[DFT-PBEsol] AlTiCN (R3m) (remark: without LO-TO splitting): ω_max(Γ) = 735 cm-1
[DFT-PBEsol] rhombohedral LaAlO3 (R-3c), -0.5% biaxial strain in the (0001) plane: lattice constant a = 5.333 Å, lattice constant c = 13.09 Å, D_calc = 6.609 g/cm³, mean NN distance = 2.013 Å, minimum distance from Al to its nearest neighbors = 1.896 Å, maximum distance from Al to its first-shell neighbors = 1.896 Å [measured: unstrained LaAlO3 (pseudocubic, R-3c): a = 3.788 Å (single crystal, pseudocubic cell); unstrained LaAlO3 (rhombohedral perovskite, R-3c): density = 6.51 g/cm³]